r²SCAN+rVV10 run on one Cr atom on free-standing graphene with a hexavacancy (one ring removed), where it lands (remark: the spin state depends on the k-mesh) finished: Hirshfeld moment of Cr = 3.75 μB, net spin moment = 2 μB